DFT results

Calculations on alpha-LiAlO₂ (at 12 GPa) with PBE+D3(BJ) yield an electron effective mass of 0.55 m₀. With DFT (PBE), we obtain for Li₇VO₆ (R3, no. 146) (remark: doubtful) an electron effective mass of 2.15 m₀. Calculations on GaScIn2N4 (Cm) with DFT (r2SCAN) yield an electron effective mass of 0.16 m₀. Calculations on NaMnBi (P4/nmm) (+1.5% biaxial strain in the (110) plane) with DFT (PBE) (remark: doubtful: the result may have an error that comes from the set-up or the analysis) yield an electron effective mass of 1.31 m₀. Calculations on ordered GeS₀.₂₅Se₁.₇₅ (C2, no. 5) (+0.5% biaxial strain in the (010) plane) with PBE+D3(BJ) yield an electron effective mass of 1.50 m₀. With GFN1-xTB (tight binding), we obtain for WSSe (Cm, no. 8) (+3% uniaxial strain along [010], other dimensions held) (remark: doubtful) an electron effective mass of 0.64 m₀. Calculations on CdBe₃F₈ (C2/m, no. 12) with DFT (LDA) yield an electron effective mass of 0.62 m₀. Calculations on ordered Ga₀.₅Al₀.₅P₀.₇₅As₀.₂₅ (Cm, no. 8) (+1.5% uniaxial strain along [001]) with DFT (PBE) yield an electron effective mass of 0.14 m₀.